First-principles data

According to rev-vdW-DF2, bond scission in Si$_{3}$H$_{8}$* to give SiH$_{3}$SiH$_{2}$* and SiH$_{3}$* on Si-terminated Mo$_{3}$Si(110) with a pre-existing I adlayer of 5.9 atoms per nm² (supercell area of 1.35 nm²) (remark: this method missed its lab check on clean surfaces' barriers; it may split as it lands; the layer rearranges into a higher form than its reference, and a lower one may exist; no saddle, and the path may rise further) has a ΔE$_{max}$ of the proposed path vs. adsorbed reactant of 1.56 eV. According to r2SCAN+rVV10//rev-vdW-DF2, the reaction AlH3(N(CH3)3)* → AlH2(N(CH3)3)* + H* on Al-terminated γ-TiAl(110) precovered with 6.6 I per nm² (supercell area of 1.37 nm²) (remark: the same calculation in rev-vdW-DF2 missed its lab check on clean surfaces' barriers; the layer rearranges into a higher form than its reference, and a lower one may exist; it may split as it lands; the surface itself rearranges; may include a further rebuilding of the surface; no saddle was found on the path; the slab's lower magnetic state isn't used) has a ΔE$_{max}$ of the proposed path vs. adsorbed reactant of 0.05 eV. At the rev-vdW-DF2 level, the SiCl$_{3}$-elimination step cyclo[CH(SiCl$_{3}$)CHCHCHCH]* → (Cp)* + SiCl$_{3}$* on a Sc/Si-terminated ScSi(010) slab (cell axes ordered c < a < b) (remark: this method missed its lab check; no saddle was found on the path) shows a ΔE$_{max}$ of the proposed path vs. adsorbed reactant of 0.00 eV and an E$_{max}$(proposed path) − E(gas-phase reactant) of -1.87 eV. At the r2SCAN+rVV10//rev-vdW-DF2 level, the loss of one I atom from adsorbed SiHI to the Si/Ti-terminated Ti$_{5}$Si$_{3}$(0001) surface, leaving SiH* and I* (remark: the same calculation in rev-vdW-DF2 missed its lab check; run without spin, with rev-vdW-DF2's change with spin added; the program warned about an electronic state; the barrier may be far too high, as the top wasn't joined to the reactant; no saddle, as the path falls straight to the products) shows a ΔE$_{max}$ of the proposed path vs. adsorbed reactant of 0.89 eV. At the r2SCAN+rVV10//rev-vdW-DF2 level, the reaction Co(iPr-dad)* → Co* + iPr-dad* on Co/Si-terminated CoSi2(110) (iPr-dad: 1,4-diisopropyl-1,4-diazabutadiene) (remark: the same calculation in rev-vdW-DF2 missed its lab check; no saddle was found on the path) shows a ΔE$_{max}$ of the proposed path vs. adsorbed reactant of 0.62 eV. At the rev-vdW-DF2 level, the surface reaction SiH$_{2}$(CH$_{3}$)$_{2}$_ads → SiH(CH$_{3}$)$_{2}$_ads + H_ads on single-crystal Ni(111) (remark: this method missed its lab check; it probably has a faster way to split; no saddle was found on the path) shows a ΔE$_{max}$ of the proposed path vs. adsorbed reactant of 0.00 eV and an E$_{max}$(proposed path) − E(gas-phase reactant) of -0.31 eV. According to rev-vdW-DF2, the reaction Co(CO)2* → Co(CO)* + CO* on Al/Co-terminated CoAl(110) precovered with 5.5 AlCl per nm² (0.91 nm² cell) (remark: this method missed its lab check on clean surfaces' barriers; the layer rearranges into a higher form than its reference, and a lower one may exist; no saddle, as the path falls straight to the products; the top lies below the separated reactants or products) has a ΔE$_{max}$ of the proposed path vs. adsorbed reactant of -0.01 eV. According to r2SCAN+rVV10//rev-vdW-DF2, the reaction IrCl(CO)3* → IrCl(CO)2* + CO* on Si-terminated IrSi(011) (axes b < a < c) precovered with 7.6 I per nm² (supercell area of 1.57 nm²) (remark: the same calculation in rev-vdW-DF2 missed its lab check on clean surfaces' barriers; no saddle was found on the path) has a ΔE$_{max}$ of the proposed path vs. adsorbed reactant of 0.77 eV and an E$_{max}$(proposed path) − E(gas-phase reactant) of 0.06 eV. At the optB88-vdW//rev-vdW-DF2 level, the dissociation of Al(CH$_{3}$)$_{2}$Cl* into Al(CH$_{3}$)Cl* and CH$_{3}$* on the Al-terminated Al$_{3}$Ti(110) slab precovered by CH$_{3}$CH(CH$_{3}$)O at 3.6 per nm² (supercell area of 1.4 nm²) (remark: the same calculation in rev-vdW-DF2 missed its lab check on clean surfaces' barriers; the layer rearranges into a higher form than its reference, and a lower one may exist; an adsorbed state may be short-lived; no saddle, and the path may rise further) shows a ΔE$_{max}$ of the proposed path vs. adsorbed reactant of 0.52 eV. At the RPBE//rev-vdW-DF2 level, the splitting of surface-bound SiBrI into surface-bound SiI and one bromine adatom on the molybdenum/silicon-terminated (110) face of tetragonal MoSi$_{2}$ (remark: no saddle, as the path falls straight to the products) shows a ΔE$_{max}$ of the proposed path vs. adsorbed reactant of 0.06 eV. According to r2SCAN+rVV10//rev-vdW-DF2, the surface reaction AlH$_{3}$I* → AlH$_{2}$I* + H* over θ-CuAl$_{2}$(101) (Al/Cu termination) (remark: the same calculation in rev-vdW-DF2 missed its lab check; no saddle was found on the path) has a ΔE$_{max}$ of the proposed path vs. adsorbed reactant of 0.17 eV. At the r2SCAN+rVV10//rev-vdW-DF2 level, the reaction Ru(CO)4* → Ru(CO)3* + CO* on Ru/Si-terminated CsCl-type RuSi(110) precovered with 6.2 CH3 per nm² (0.97 nm² cell) (remark: the same calculation in rev-vdW-DF2 missed its lab check on clean surfaces' barriers; the surface itself rearranges; an adsorbed state may be short-lived; the layer rearranges into a higher form than its reference, and a lower one may exist; no saddle, as the path falls straight to the products; the top lies below the separated reactants or products) shows a ΔE$_{max}$ of the proposed path vs. adsorbed reactant of -0.23 eV.